Simulation summary

Task: estimate the HSE06 result for a pair made of a C-on-Si antisite defect and O substituting for C (CSi–OC) in 4H-silicon carbide (in its lowest form at each charge) (remark: not checked against measurements).
Answer: (+1/0) CTL above the VBM 2.47 eV, pressure dependence of the (+1/0) level above EV, d(ET − EV)/dP 1 meV/GPa and shift per unit pressure of the (+1/0) trap depth measured from the conduction band edge, EC − ET 1 meV/GPa

Q: What does r2SCAN give for an extra Na atom in amorphous SiO2 with one OH group to six Si (Fermi level at mid-gap) (remark: not checked against measurements; the glass is a bond-switching model)?
A: The equilibrium charge state is 1 e.

Task: estimate the rev-vdW-DF2 result for BC_ads on rhodium (211).
Answer: minimum bond length from adsorbed-species boron to surface rhodium 2.05 Å, minimum bond length from adsorbed-species carbon to surface rhodium 1.87 Å and length of the B–C bond in the adsorbed state 1.48 Å

Q: What does PBEsol give for orthorhombic Pca2_1 Hf0.5Zr0.5O2:Al (6.25% of cation sites) with compensating vacancies on 1.56% and additional uncompensated vacancies on 1.56% of the O sites (stress-free, one quasi-random Hf15Zr15Al2O62 cell, uniform polarization reversal through the tetragonal structure) (remark: not checked against measurements; the tetragonal structure is distorted)?
A: The activation barrier for ferroelectric switching is 62.1 meV per formula unit, the relative energy of the reversed state (initial state = 0, dopants not redistributed) is 51.2 meV per formula unit and the c-axis spontaneous polarization, half the polarization change on switching is 51.1 μC/cm².

Q: What does CCSD(T) with measured sublimation enthalpies give for the reaction Ru(MeCp)2(g) + 31/2 O2(g) → Ru(s) + 12 CO2(g) + 7 H2O(g)?
A: The ΔH_298K for the reaction is -68.51 eV.

Q: What does r²SCAN with HSE06 band edges give for As on Ti's site in Pb2ZrTiO6 (R3m) (remark: the host's gap is unsure; this method missed its lab check)?
A: The (+1/−1) CTL above the VBM is 2.60 eV and the (+1/−1) CTL below the CBM is 1.27 eV.

Task: estimate the detailed balance with unit sticking on r²SCAN+rVV10//rev-vdW-DF2 result for EtCpH adsorbed on Ni/Si-terminated NiSi(010) (axes b < a < c) (EtCpH: 1-ethylcyclopentadiene) (remark: the same calculation in rev-vdW-DF2 missed its lab check on binding energies).
Answer: lg(k_des/s⁻¹) at T = 200 °C -10.3, lg(k_des/s⁻¹) at T = 300 °C -5.2 and lg(k_des/s⁻¹) at T = 400 °C -1.6

Q: What does harmonic transition-state theory on r²SCAN+rVV10//rev-vdW-DF2 give for the formation of SiH3* and SiH* from SiH3SiH* on (10-11)-oriented hexagonal MoSi2 with a terminating Si layer (remark: the same calculation in rev-vdW-DF2 missed its lab check on barriers; the surface itself rearranges; an earlier saddle may be higher)?
A: The decadic logarithm of the forward rate coefficient in s⁻¹ at 200 °C is 5.4, the decadic logarithm of the forward rate coefficient in s⁻¹ at 300 °C is 6.8 and the decadic logarithm of the forward rate coefficient in s⁻¹ at 400 °C is 7.8.